DFT results

SCAN+rVV10 run on Y8PtP3Te4 (R-3m) (remark: doubtful: it includes the strain energy of another functional's geometry) finished: formation energy = -1.68 eV per atom
PBEsol run on Mn3NiSe6 (R-3) finished: formation energy = -0.40 eV per atom
PET-OMAD-S (machine-learned potential) run on As2 Hf1 Ti2 Zr1 (I4mm) finished: formation energy = -1.01 eV per atom
r2SCAN run on SrSnO3 (Cmcm) finished: formation energy = -2.42 eV per atom